DFT results

| Formula | Case | Theory | Remark | Cation layer 1–2 spacing (surface layer = 1, avg. of both sides) [angstrom] | Cation layer 2–3 spacing (surface layer = 1, avg. of both sides) [angstrom] | Cation layer 3–4 spacing (surface layer = 1, avg. of both sides) [angstrom] | Cation layer 4–5 spacing (surface layer = 1, avg. of both sides) [angstrom] |
|---|---|---|---|---|---|---|---|
| a free-standing (011) film of 8 cation layers cut from monoclinic (P21/c) Hf0.5Zr0.5O2 | Hf and Zr in alternate planes, bare | r2SCAN+rVV10 | not checked against measurements | 1.269 | 2.273 | 1.484 | 2.180 |